First-principles data

When a surface N atom (bonded to 3 Al, and to Zn of the adsorbate; level with the adsorbate-free surface's top heavy atom) beside the adsorbed product of the step ZnEt2 → ZnEt* + Et* on clean AlN(10-10) surface (coverage = 1.08/nm2) is calculated with r2SCAN on r2SCAN+rVV10 geometries (remark: the product may have lower forms), the Bader charge of N (ground state) is -2.15 e and the Bader charge of N (with the core hole, counting its charge) is -1.65 e.
We ran r2SCAN on r2SCAN+rVV10 geometries on a surface N atom (bonded to 3 Ga, and to B of the adsorbate; level with the adsorbate-free surface's top heavy atom) beside intact adsorbed BF3 on clean GaN(10-10) surface (coverage = 1.01/nm2) (remark: partly dissociated, with a bond stretched by over 18%) and found that its Bader charge of N (ground state) is -1.74 e and its Bader charge of N (with the core hole, counting its charge) is -1.43 e.
We ran r2SCAN on r2SCAN+rVV10 geometries on a surface N atom (bonded to 2 Si, and to Ru of the adsorbate; 0.2 Å below the adsorbate-free surface's top heavy atom) beside intact adsorbed RuCp2 on bare β-Si3N4 (0001) surface (coverage = 0.67/nm2) (remark: the surface is metastable, as it has a lower form; partly dissociated, with a bond stretched by over 18%) and found that its Bader charge of N (ground state) is -2.05 e and its Bader charge of N (with the core hole, counting its charge) is -1.62 e.